First-principles data

Calculations on Ni₄GeAs (Pnma) with r²SCAN yield a magnetization M of 0.0 μ_B/atom.
With r²SCAN, we obtain for Ba2CaUO6 (P21/c) a mean atomic volume of 16 Å³ per atom.
With LDA, we obtain for Sc3TlB (Pm-3m) a K_0 of 88 GPa.
With the study of adsorption in HSE06+D4 (starting from r2SCAN's structures), we obtain for a (001)-oriented surface of CuAl2-type Mo₂B a HSE06+D4 adsorption energy of hydrogen of -1.21 eV.
With r²SCAN, we obtain for Al₃₂H (P-43m) (treated as non-magnetic) a mean atomic volume of 16 Å³ per atom.
Calculations on Sc₂Ir₅B₃ (P4/mbm) (treated as non-magnetic) with r²SCAN yield a density of 14.46 g/cm³, a cohesive energy of 6.95 eV atom⁻¹ and a total density of states (TDOS) at E_F of 0.123 per eV per atom.
Calculations on CaAl₂O₄ (P2₁/m) with DD-RSH-CAM yield a theoretical lowest direct band-to-band transition energy minus band gap in DD-RSH-CAM of 0.00 eV.
Calculations on the neutral V_{Zn} defect in kesterite Cu₂ZnSnSe₄ (I-4) with r²SCAN yield a ΔM_tot per vacancy of 0.00 Bohr magnetons.
Calculations on a neutral S vacancy in LiBiS2 (R-3m) with r2SCAN+rVV10 yield a ΔM_tot per vacancy of 0.00 Bohr magnetons.
Calculations on Ca₂SnO₄ (Pbam) with r2SCAN+rVV10 yield a G-modulus of 73 GPa and an E-modulus of 185 GPa.
Calculations on ErZnAsO (P4/nmm) with G0W0 with the Wannier-Mott model (from r2SCAN) (remark: with the binding by the Wannier-Mott model; 4f levels left out) yield a theoretical optical band gap (G0W0-BSE) of 2.05 eV and a lowest direct excitonic transition energy from G₀W₀ and the Bethe–Salpeter equation of 2.05 eV.
Calculations on the (10-14) surface of Ca3Pd7B2 (R-3m) with r²SCAN yield a surface energy per unit area of 1.2 J/m^2.